Simulation summary

compound & space group & theory & result \\
\hline
BaAg4Se3 & Cmcm & MACE-MPA-0 (machine-learned potential) & shear modulus (VRH average) 4.91 GPa; Hill-averaged Young's modulus 14.11 GPa; ν$_{VRH}$ 0.436; longitudinal acoustic velocity (polycrystalline average) 2.550 km s⁻¹; S-wave velocity of the polycrystalline material 0.857 km s⁻¹; θ$_D$ from elastic constants 99.26 K \\
Ta6FeP2 & P-62m & MACE-MPA-0 (machine-learned potential) & shear modulus (VRH average) 76.14 GPa; Hill-averaged Young's modulus 206.2 GPa; C11 339.3 GPa; C12 210.2 GPa; C13 180.0 GPa; C33 306.9 GPa \\